Calculated properties

TiVSiO5 (C2/c) by r2SCAN+U → stabilization energy of the best altermagnetic state over the best non-altermagnetic state -10.8 meV per magnetic atom
iron gallium nitride (FeGaN2) (I-42d) by r2SCAN meta-GGA → mean atomic volume 11.3 Å³ per atom
Sr3(AsO4)2 (R-3m) by r2SCAN+rVV10 → D_calc 5.04 g/cc, decomposition energy (negative if stable) -174 meV per atom, E_coh 5.26 eV atom⁻¹
bismuth uranium oxide (Bi2UO6) (P2_1/c) by r2SCAN meta-GGA → E_form -2.23 eV atom⁻¹
GaSnF7 (C2221) by r2SCAN+U+rVV10 → mean atomic volume 11.9 Å³ per atom
CaCu3HfTc3O12 (R-3) by HSE06 hybrid DFT → computed minimum direct band gap 2.44 eV, D_calc 6.90 g/cc, decomposition energy (negative if stable) 13 meV per atom
Ni4Co3V9B18N18Cl32 (P3m1) by r2SCAN meta-GGA → D_calc 2.76 g/cc, decomposition energy (negative if stable) 20 meV per atom, E_coh 5.12 eV atom⁻¹
Ba3Zn2Sc2As2O5 (I4/mmm) by r2SCAN meta-GGA → E_form -2.55 eV atom⁻¹